crystal	symmetry	theory	net magnetic moment μ [μB/atom]
Mn$_2$OTe	P3m1, trigonal	r2SCAN meta-GGA	2.25
LiMnF$_3$	P6$_3$22, hexagonal	r2SCAN meta-GGA	0.00
Ni$_2$CrO$_5$	Cmcm, orthorhombic	r2SCAN meta-GGA	0.50
VSiC$_2$	P3m1, trigonal	r2SCAN meta-GGA	0.25